Computed values

IrCoRhAl4 (Amm2) / HSE12s / theoretical E_gap 0.0 eV
Rb2NaMnH6 (P-3m1), (11-20) surface, 8.9 Å film / HISS / theoretical E_gap 2.5 eV
ZnCdHgO3 (#12) / LDA / theoretical E_gap 0.2 eV
Nb4Ag3 (#191) / HSE06 / theoretical E_gap 0.0 eV
Ti2NbMo3 (#38) / HSE06 / theoretical E_gap 0.0 eV
Sr3InO(10-10) surface (#194), 12.6 Å film / r2SCAN / theoretical E_gap 0.0 eV
KOsOCl4 (#12), free-standing 2D crystal, 2 layers / HSE06+D3(BJ) / theoretical E_gap 0.0 eV
ordered Mg1.5Zn0.5Au (#123) / LDA / theoretical E_gap 0.0 eV
Pd2AgSn4(10-11) surface (#166), 3.7 Å film / HSE06 / theoretical E_gap 0.0 eV
Ca4MgTe5(11-20) surface (#166), 8.8 Å film / HSEsol / theoretical E_gap 2.5 eV
Hf6PtSe2(10-10) surface (#189), 12.8 Å film / HISS / theoretical E_gap 0.0 eV
CaCu2Zn2(100) surface (#139), 4.1 Å film / HSE06 / theoretical E_gap 0.0 eV